Simulation summary

| compound | symmetry | system | functional | result |
|---|---|---|---|---|
| PtPd3Ge2Si2 | Pm | Sn substituting for Ge (site 1 of 2), 25% Sn | r2SCAN | density of states N(E) averaged over approximately E_F ± 0.4 eV 0.261 states/eV per atom |
| AsIn2Pt8 | P4/mmm | gallium substituting for indium, 1 of 8 replaced | PBEsol | density of states N(E) averaged over approximately E_F ± 0.4 eV 0.459 states/eV per atom |
| Co2Fe | - | (0001) slab, ~12 Å thick ({111} of the parent cubic lattice), outermost Co replaced by Pt | LDA | net magnetization 1.5 μB/atom |
| ordered Ga0.5Al0.5P | I-42d | (110) surface, 3.9 Å thick | PBEsol | mean distance to the closest neighbouring atom 2.286 Å; film thickness measured between the outermost atomic centers 2.345 Å; minimum nearest-neighbour distance 2.280 Å |